| Formula | System | Theory | Remark | Result |
|---|---|---|---|---|
| amorphous InGaZnO4 (a-InGaZnO4) | O atom (bonded to 2 Ga and 1 Zn; 2.51 Å from the defect) at an O vacancy holding one H (charge -1; as H on metal; the missing O was bonded to 2 Ga and 2 Zn; nearest metals Zn at 2.0 Å, Ga at 2.0 Å, Zn at 2.0 Å, Ga at 2.4 Å and Zn at 3.3 Å) | HSE06 on r²SCAN geometries | such values missed their lab check; a learned potential made the glass; metals trap two of the electrons, and in HSE06 such forms are almost never as stable as charge +1 | electric quadrupole coupling constant C_Q of the O-17 nucleus 3.28 MHz |
| amorphous GaZnO_x (Ga/Zn = 5/1) | O atom (bonded to 3 Ga; 2.58 Å from the defect) at an O vacancy (charge 0; the missing O was bonded to 2 Ga and 1 Zn; nearest metals Ga at 1.6 Å, Ga at 1.8 Å, Zn at 2.5 Å, Ga at 3.0 Å and Ga at 3.3 Å) | r2SCAN | such values missed their lab check; a learned potential made the glass | electric quadrupole coupling constant C_Q of the O-17 nucleus 4.50 MHz; electric-field-gradient (EFG) asymmetry η 0.67 |